DFT results

| compound | symmetry | case | theory | remark | result |
|---|---|---|---|---|---|
| (100)-oriented triiron aluminide surface | I4/mmm, tetragonal | 4.0 Å thick layer | GGA-PBEsol | - | D(E) averaged from about 0.2 eV below to about 0.2 eV above E_F 0.840 states/eV per atom; spin polarization around the Fermi energy -25.75 %; maximum site-projected spin moment 2.400 μ_B |
| Ta6Ru5Rh | - | (100) film, approximately 12 Å in thickness, {110}-oriented in the parent tetragonal frame, iron in place of the outermost ruthenium | HSE03 | - | D(E) averaged from about 0.2 eV below to about 0.2 eV above E_F 0.641 states/eV per atom; spin polarization around the Fermi energy -10.38 %; maximum site-projected spin moment 2.682 μ_B |
| (11-20)-oriented BaPdP surface | P-6m2, hexagonal | 10.4 Å thick layer | r²SCAN | - | D(E) averaged from about 0.2 eV below to about 0.2 eV above E_F 0.755 states/eV per atom |
| CaY2Pd | P4/mmm | - | LDA | - | D(E) averaged from about 0.2 eV below to about 0.2 eV above E_F 1.205 states/eV per atom |
| (110)-oriented Mg3RhCu2 surface | P4/mmm, tetragonal | 8.9 Å thick layer | GGA-PBEsol | doubtful | D(E) averaged from about 0.2 eV below to about 0.2 eV above E_F 0.640 states/eV per atom |
| (110)-oriented Zr2PdAl surface | P4/mmm, tetragonal | 10.6 Å thick layer | r2SCAN+D3(BJ) | - | D(E) averaged from about 0.2 eV below to about 0.2 eV above E_F 0.702 states/eV per atom |
| (100)-oriented Ti2Ni surface | I4/mcm, tetragonal | 11.9 Å thick layer | LDA | - | D(E) averaged from about 0.2 eV below to about 0.2 eV above E_F 1.553 states/eV per atom |
| (001)-oriented TaPt8 surface | I4/mmm, tetragonal | 3.9 Å thick layer | r2SCAN+SOC | - | D(E) averaged from about 0.2 eV below to about 0.2 eV above E_F 0.795 states/eV per atom |